DFT results

Q: What does r²SCAN give for a (010) slab of orthorhombic BePtS [Pca2<sub>1</sub>, #29]?
A: The ionization energy is 4.86 eV.

Task: estimate the r²SCAN result for a (100) slab of orthorhombic ZnBeS<sub>2</sub> [Pmn2<sub>1</sub>, #31].
Answer: ionization energy 6.54 eV

Q: What does r²SCAN give for the (120) surface of LaY3Rh3PtSbTe3 [Amm2]?
A: The ionization energy is 3.66 eV.

Task: estimate the r2SCAN+D4 result for a (001) slab of monoclinic BiAsO<sub>3</sub> [P2<sub>1</sub>, #4].
Answer: ionization energy 5.98 eV

Task: estimate the r²SCAN result for a (001) slab of monoclinic HgZn<sub>2</sub>PdO<sub>4</sub> [P2/m, #10].
Answer: ionization energy 5.38 eV

Q: What does r2SCAN+rVV10 give for a (001) slab of orthorhombic AlSbTe [Pnma, #62]?
A: The ionization energy is 4.98 eV.

Task: estimate the r²SCAN result for a (110) slab of cubic BP.
Answer: ionization energy 5.68 eV

Q: What does r²SCAN give for a (001) slab of orthorhombic NaBaBr<sub>3</sub> [Pnma, #62]?
A: The ionization energy is 6.79 eV.

Task: estimate the r²SCAN result for the (010) surface of HfSnO4 [Cmmm].
Answer: ionization energy 7.65 eV

Q: What does PBEsol give for a (010) slab of orthorhombic Li<sub>2</sub>ZnGeO<sub>4</sub> [Pmn2<sub>1</sub>, #31]?
A: The ionization energy is 6.15 eV.

In the lab, BaO (Fm-3m) shows an ionisation energy of 5 eV (photoemission threshold).
Q: What does r²SCAN give for a (11-24) slab of NiAs-type BaO [P6<sub>3</sub>/mmc, #194]?
A: The ionization energy is 3.11 eV.

Q: What does r²SCAN give for a (11-1) slab of monoclinic Hg<sub>3</sub>Ga<sub>2</sub>S<sub>2</sub>Cl<sub>4</sub> [C2/m, #12]?
A: The ionization energy is 6.53 eV.